We ran DFT (LDA) on Ga₃AsPN in P2₁, #4 (remark: doubtful) and found that its hole mass (harmonic mean over directions) is 0.278 m_e.
When a (0001)-oriented surface of heazlewoodite (nickel subsulfide) (7.0 Å slab) is calculated with DFT (PBEsol), the density of states within about 0.2 eV of the Fermi level is 1.090 states/eV per atom.
We ran MACE-MPA-0 (machine-learned potential) on In5Ga3P4Sb4 in Pm and found that its bulk modulus is 53 GPa.
When a neutral missing carbon atom in niobium gallium carbide MAX phase in P6₃/mmc, #194 (supercell of 32 atoms) is calculated with DFT (PBE), the mean outward shift of the defect site's first shell of neighbours is -0.009 Å and the largest shift of a host atom is 0.031 Å.
We ran DFT (PBEsol) on Mg2HgS2Se in P3m1 and found that its lattice constant a is 4.120 Å and its lattice constant c is 10.05 Å.
When TaW₂Mo₂ in I4/mmm, #139 is calculated with EAM (force field), the shear modulus (Hill average) is 121.2 GPa, the Young's modulus (Hill average) is 316.1 GPa, the elastic constant C11 is 423.5 GPa, the elastic constant C12 is 189.7 GPa, the elastic constant C13 is 190.9 GPa and the elastic constant C33 is 428.8 GPa.
We ran SCAN on a (010)-oriented surface of SiSn in Imm2, #44 (slab thickness 11.1 Å, H-passivated) and found that its calculated smallest direct gap is 0.926 eV.
When Fe₆PtGe in P4/mmm, #123 is calculated with DFT (PBE), the density of states within about 0.4 eV of the Fermi level is 0.861 states/eV per atom, the spin polarisation near the Fermi level is -35.35 % and the largest spin moment on one atom is 2.680 μB.
We ran DFT (PBE) on a neutral missing nitrogen atom (next to 3 Sc and 3 Y) in Y₂Sc₃N₅ in C2/m, #12 (supercell of 30 atoms) (remark: doubtful) and found that its net spin moment of the cell is 0.263 μB and its largest spin moment on one atom is 0.030 μB.
When a neutral Se vacancy (site 1 of 2) in In4TeSe2S in P3m1 (32-atom cell, from the pure elements) is calculated with MACE-MPA-0 (machine-learned potential) (remark: doubtful: it includes the strain energy of another functional's geometry), the defect formation energy is 2.14 eV.
When a neutral missing tin atom in SnGeO₄ in Cmmm, #65 (supercell of 24 atoms) is calculated with AM05, the calculated widest gap near the Fermi level is 0.568 eV and the calculated gap between filled and empty levels is 0.000 eV.
When a neutral Te-on-Ge antisite in GeBiSbTe4 in R3m (28-atom cell) is calculated with rev-vdW-DF2, the calculated gap between filled and empty levels is 0.000 eV.
When a substitutional niobium impurity at the tantalum site (3-fold site) in TaVH in Cm, #8 (dopant: Nb, 25%) is calculated with DFT (PBEsol), the lattice constant a is 9.127 Å, the lattice constant b is 6.387 Å, the lattice constant c is 6.278 Å, the mean distance from the doped site to its 3 nearest neighbours is 2.058 Å and the change in volume per atom is -0.100 %.
When the (0001) surface of β-Si3N4 in P63/m (4.4 Å film) is calculated with DFT (PBEsol), the ionization potential is 5.89 eV.
We ran hybrid DFT (HSE06) on a neutral missing silicon atom (next to 1 Si and 3 Sn) in SnSi₂ in P3m1, #156 (supercell of 24 atoms) (remark: doubtful) and found that its net spin moment of the cell is 0.500 μB and its largest spin moment on one atom is 0.103 μB.
When a substitutional germanium impurity at the gallium site (next to 3 As and 1 Sb) in In₂GaSbAs₂ in P3m1, #156 (1-in-6 replacement) is calculated with DFT (PBE) (remark: doubtful), the net spin moment of the cell is 0.096 μB and the largest spin moment on one atom is 0.011 μB.